At the r2SCAN+rVV10 level, the band of the antisymmetric Hf-O stretch of OH bonded to Hf (one mode per cell) at the reacting site before the step Hf-O-H* + Hf(NMe2)4 → Hf-O-Hf(NMe2)3* + HNMe2 (earlier: HfCl4 binds at O-H and loses Cl as HCl, then H2O replaces the grafted group's Cl with OH, releasing HCl (three times)) on hydroxylated α-cristobalite SiO2(101) (single silanols, 4.9 OH/nm²) (computational cell 1.6 nm² in area) (remark: such values missed their lab check in r2SCAN+rVV10; less sure, as it couples to atoms that were held) shows an ω_harm of 552 1/cm and a harmonic frequency with H replaced by D of 535 1/cm.